Simulation summary

| crystal | case | functional | remark | initial-state ⟨E$_{B}$(defect) − E$_{B}$(no defect)⟩ for the O 1s level of the same atoms [eV] |
|---|---|---|---|---|
| amorphous InGaZnO4 (cooled at 270 K/ps) | 12 O atoms (those within 4 Å of the defect) at an O vacancy holding one H (charge +1; as H on metal; the missing O was bonded to 1 In, 1 Ga and 1 Zn; nearest metals Ga at 1.8 Å, Zn at 1.9 Å, In at 2.2 Å, Zn at 3.2 Å and Ga at 3.2 Å) | r²SCAN | not checked against measurements; a learned potential made the glass; without the cell's charged background, about 0.2 eV higher per unit of positive charge | 0.19 |